DFT results

* Ge2Mg2S2SeTe (Cm, #8): r2SCAN electron band mass 0.41 m0
* MgOSc2Y (P4/mmm, #123), neutral magnesium-on-yttrium antisite defect (Mg_{Y}), 30-atom simulation cell: r2SCAN average outward displacement of the defect's nearest neighbors -0.015 Å, maximum atomic displacement in the host lattice 0.037 Å